Simulation summary

PBE0-D3(BJ)//ωB97X-D3(BJ) run on product complex of the gas-phase ligand exchange RhCl(CO)2 + Al(N(CH3)2)3 → Rh(N(CH3)2)(CO)2 + Al(N(CH3)2)2Cl, singlet (remark: not checked against measurements) finished: enthalpy at 298 K with respect to the infinitely separated reactants = -288.7 kJ mol⁻¹
r²SCAN-D4//ωB97X-D3(BJ) run on the reactant complex of the gas-phase reaction Al(CH3)3 + Si(OH)2(OSiH3)2 → Al(OSi(OH)(OSiH3)2)(CH3)2 + CH4, singlet; second reactant: a molecular model of a geminal silanol; surface modeled: silica (remark: not checked against measurements) finished: enthalpy at 298 K with respect to the infinitely separated reactants = -80.7 kJ mol⁻¹
PBE0-D3(BJ)//ωB97X-D3(BJ) run on the product complex of the gas-phase reaction Zr(N(CH3)2)4 + SiH3OH → Zr(N(CH3)2)3(OSiH3) + HN(CH3)2, singlet; second reactant: a molecular model of a lone silanol, in its smallest model; surface modeled: silica (remark: not checked against measurements) finished: enthalpy at 298 K with respect to the infinitely separated reactants = -151.0 kJ mol⁻¹
PBE0-D3(BJ)//ωB97X-D3(BJ) run on product complex of the gas-phase reaction Hf(CH3)2Cp2 + SiF(OSiH3)3 → Hf(CH3)Cp2F + Si(CH3)(OSiH3)3, singlet; second reactant: a molecular model of a fluoride; surface modeled: silica (remark: not checked against measurements) finished: enthalpy at 298 K with respect to the infinitely separated reactants = -108.3 kJ mol⁻¹
PW6B95-D3(BJ)//ωB97X-D3(BJ) run on product complex of the gas-phase protolysis Ti(N(CH3)2)3Cp + HCl → Ti(N(CH3)2)2CpCl + HN(CH3)2, singlet (remark: not checked against measurements) finished: enthalpy at 298 K with respect to the infinitely separated reactants = -101.1 kJ mol⁻¹
ωB97M-V//ωB97X-D3(BJ) run on the reactant complex of the gas-phase oxidative addition Ir(acac)(CO) + NH3 → IrH(acac)(NH2)(CO), singlet; acac: acetylacetonate (remark: not checked against measurements) finished: enthalpy at 298 K with respect to the infinitely separated reactants = -195.6 kJ mol⁻¹
PBE0-D3(BJ)//ωB97X-D3(BJ) run on the reactant complex of the gas-phase ligand exchange ScCp3 + AlH3 → ScHCp2 + AlH2Cp, singlet (remark: not checked against measurements) finished: enthalpy at 298 K with respect to the infinitely separated reactants = -70.3 kJ mol⁻¹
PBE0-D3(BJ)//ωB97X-D3(BJ) run on product complex of the gas-phase ligand exchange TaF5 + Al(N(CH3)2)3 → Ta(N(CH3)2)F4 + Al(N(CH3)2)2F, singlet (remark: not checked against measurements) finished: enthalpy at 298 K with respect to the infinitely separated reactants = -239.9 kJ mol⁻¹
r²SCAN-D4//ωB97X-D3(BJ) run on intermediate of the gas-phase reaction MoO2Br2 + SiH3OSiOSiH3 → MoO2(SiBr(OSiH3)2)Br, singlet, with both the old and the new bonds; second reactant: a molecular model of a twofold Si, which is a silylene; surface modeled: silica (remark: not checked against measurements) finished: enthalpy at 298 K with respect to the infinitely separated reactants = -115.1 kJ mol⁻¹
ωB97M-V//ωB97X-D3(BJ) run on reactant complex of the gas-phase ligand exchange RhCp(CO)2 + AlH3 → RhH(CO)2 + AlH2Cp, singlet (remark: not checked against measurements) finished: enthalpy at 298 K with respect to the infinitely separated reactants = -69.2 kJ mol⁻¹
PW6B95-D3(BJ)//ωB97X-D3(BJ) run on reactant complex of the gas-phase reaction HfCpCl3 + cyclo[NHSiH2NHSiH2] → Hf(cyclo[NSiH2NHSiH2])CpCl2 + HCl, singlet; second reactant: a molecular model of a silazane ring of two Si; surface modeled: silicon nitride (remark: not checked against measurements; a structure keeps a stray imaginary mode) finished: enthalpy at 298 K with respect to the infinitely separated reactants = -66.3 kJ mol⁻¹
PBE0-D3(BJ)//ωB97X-D3(BJ) run on gas-phase adduct of Ru(CH2CHCHCH2)(CO)2 with HI preceding oxidative addition to form RuH(CH2CHCHCH2)I(CO)2, singlet (remark: not checked against measurements) finished: enthalpy at 298 K with respect to the infinitely separated reactants = -67.1 kJ mol⁻¹
r²SCAN-D4//ωB97X-D3(BJ) run on ligand-exchange intermediate for HfF4(g) + AlI3(g) → HfF3I(g) + AlFI2(g), singlet, with both the old and the new bonds, off the path (remark: not checked against measurements) finished: enthalpy at 298 K with respect to the infinitely separated reactants = -110.7 kJ mol⁻¹
r²SCAN-D4//ωB97X-D3(BJ) run on product complex of the gas-phase ligand exchange Rh(acac)(cod) + SiH2Cl2 → Rh(cod)Cl + SiH2ClOC(CH3)(CHC(CH3)(O)), singlet; acac: acetylacetonate, cod: 1,5-cyclooctadiene (remark: not checked against measurements) finished: enthalpy at 298 K with respect to the infinitely separated reactants = -36.5 kJ mol⁻¹
PW6B95-D3(BJ)//ωB97X-D3(BJ) run on product adduct in the gas-phase ligand-exchange reaction of MoO2Br2 with AlH(CH3)2 to give MoH(O)2Br and Al(CH3)2Br, singlet (remark: not checked against measurements) finished: enthalpy at 298 K with respect to the infinitely separated reactants = -159.0 kJ mol⁻¹
ωB97M-V//ωB97X-D3(BJ) run on product complex in the NbF4 + SiCl3F abstraction channel of the gas-phase NbF5 + SiCl3 reaction, doublet (remark: not checked against measurements) finished: enthalpy at 298 K with respect to the infinitely separated reactants = -165.4 kJ mol⁻¹
ωB97M-V//ωB97X-D3(BJ) run on reactant complex of the gas-phase oxidative addition Ir(acac) + CH3OH → IrH(CH3O)(acac), singlet; acac: acetylacetonate (remark: not checked against measurements) finished: enthalpy at 298 K with respect to the infinitely separated reactants = -119.4 kJ mol⁻¹
r²SCAN-D4//ωB97X-D3(BJ) run on reactant complex of the gas-phase ligand exchange Nb((CH3)3CN)(N(CH3)2)3 + BH3 → NbH((CH3)3CN)(N(CH3)2)2 + BH2N(CH3)2, singlet (remark: not checked against measurements) finished: enthalpy at 298 K with respect to the infinitely separated reactants = -171.6 kJ mol⁻¹
ωB97M-V//ωB97X-D3(BJ) run on ligand-exchange intermediate for Nb(CH3O)5(g) + BH3(g) → NbH(CH3O)4(g) + BH2OCH3(g), singlet, with both the old and the new bonds (remark: not checked against measurements) finished: enthalpy at 298 K with respect to the infinitely separated reactants = -139.2 kJ mol⁻¹
r²SCAN-D4//ωB97X-D3(BJ) run on pre-reaction complex of the gas-phase protolysis AlH(CH3)2 + CH3OH → AlH(CH3O)(CH3) + CH4, singlet (remark: not checked against measurements) finished: enthalpy at 298 K with respect to the infinitely separated reactants = -85.5 kJ mol⁻¹
ωB97M-V//ωB97X-D3(BJ) run on product adduct in the gas-phase ligand-exchange reaction of Al(CH3)3 with AlI3 to give Al(CH3)2I and Al(CH3)I2, singlet (remark: not checked against measurements) finished: enthalpy at 298 K with respect to the infinitely separated reactants = -140.9 kJ mol⁻¹
r²SCAN-D4//ωB97X-D3(BJ) run on intermediate of the gas-phase ligand exchange Ru(C2H5)Cp(CO)2 + AlH3 → RuH(C2H5)(CO)2 + AlH2Cp, singlet, with both the old and the new bonds (remark: not checked against measurements) finished: enthalpy at 298 K with respect to the infinitely separated reactants = -78.3 kJ mol⁻¹
PW6B95-D3(BJ)//ωB97X-D3(BJ) run on the reactant complex of the gas-phase protolysis WF6 + (CH3)3CNH2 → W((CH3)3CNH)F5 + HF, singlet (remark: not checked against measurements) finished: enthalpy at 298 K with respect to the infinitely separated reactants = -55.0 kJ mol⁻¹
r²SCAN-D4//ωB97X-D3(BJ) run on gas-phase adduct of Co(CO)3 with NH3 preceding oxidative addition to form CoH(NH2)(CO)3, doublet (remark: not checked against measurements) finished: enthalpy at 298 K with respect to the infinitely separated reactants = -89.5 kJ mol⁻¹